Simulation summary

[r2SCAN] near-interface Si-O bond (regular, non-defective) in the SiO2/Si0.5Ge0.5(001) stack, Si0.5Ge0.5 strained to Si, 0.6 Å into the Si0.5Ge0.5 from interface 1, total charge 0, reaction: Si-O + NH3 → Si-NH2 + H-O (remark: one path at one site in one model; the bonds that change differ from those named; more than one step, with one saddle converged; not checked against measurements): ETS relative to neutral site + NH3(g) = 2.07 eV